With r²SCAN+rVV10, we obtain for CdIn2Cl6 (P312, #149) a shear modulus of 7 GPa and a Young's modulus of 18 GPa.
Calculations on Pb7Mn4O15 (Pc) with r²SCAN+U yield a shear modulus of 28 GPa and a Young's modulus of 73 GPa.
With r2SCAN, we obtain for dimagnesium silicate (Mg2SiO4) (Cmc2_1, #36) a shear modulus of 103 GPa and a Young's modulus of 261 GPa. Measurements on Mg2SiO4 (orthorhombic, Pnma) find a Young's modulus of 201 GPa (polycrystal, 293 K). Measurements on Mg2SiO4 (wadsleyite (β)) find a shear modulus of 115 GPa (single crystal, 298 K, aggregate average, Brillouin scattering).
With r2SCAN, we obtain for V5Mn7Fe4 (P-43m) a shear modulus of 65 GPa and a Young's modulus of 151 GPa.
With r²SCAN+rVV10, we obtain for CaNiCo2O6 (Pnma) a shear modulus of 105 GPa and a Young's modulus of 264 GPa.
With r2SCAN, we obtain for Cu7Ag (Pmmm, #47) a shear modulus of 46 GPa and a Young's modulus of 126 GPa.
Calculations on Co3Ge (Fm-3m, #225) with r2SCAN yield a shear modulus of 82 GPa and a Young's modulus of 215 GPa.
Calculations on Sb2SeS2 (R3m) with r²SCAN+rVV10 yield a shear modulus of 22 GPa and a Young's modulus of 56 GPa.
With r2SCAN, we obtain for TiAgIn (F-43m, #216) a shear modulus of 36.9 GPa and a Young's modulus of 98.2 GPa.
With PBEsol, we obtain for LiCaZn3Al4 (P4/mmm, #123) a shear modulus of 42 GPa and a Young's modulus of 103 GPa.
With r²SCAN+rVV10, we obtain for Ca2LuSnN (P4/mmm, #123) a shear modulus of 66 GPa and a Young's modulus of 155 GPa.
Calculations on Pd5AgHg2 (I4/mmm) with r2SCAN yield a shear modulus of 31 GPa and a Young's modulus of 88 GPa.